Calculations on the (001) surface of HfSiO4 (#14) (5.0 Å thin film) with PBEsol yield an electron affinity of 2.77 eV. Calculations on the (001) surface of GeSb (Fm-3m) (14.3 Å film) with MS2 yield a density of states within about 0.2 eV of the Fermi level of 0.443 states/eV per atom. Calculations on the (010) surface of ordered Mg0.5Zn0.5O (#26) (5.7 Å thin film) with HSE06@PBE yield a calculated band gap of 4.06 eV. As measured, Mg0.5Zn0.5O (alloy) has a band gap of 4.5 eV (film, metastable solid solution). Calculations on oxygen on the nitrogen site (O_N) (site 4 of 4) in ScAl5N6 (scandium aluminum nitride) (#146) (1 of 12 replaced) with r2SCAN (remark: doubtful: it includes the strain energy of another functional's geometry) yield a substitution energy of 0.21 eV.